Calculated properties

Task: estimate the DFT-LDA result for C10CdMn2O10 (P-1) (remark: doubtful: it includes the strain energy of another functional's geometry).
Answer: formation enthalpy -0.78 eV/atom

Q: What does WC give for quaternary Heusler MnFeCoGa (F-43m)?
A: The electronic density of states near the Fermi level (within about 0.2 eV) is 1.050 states/eV per atom, the average Fermi velocity is 1.009 10⁵ m/s, the electron spin polarization in an energy window around E_F is 89.75 % and the maximum spin magnetic moment on a single atom is 2.573 μ_B.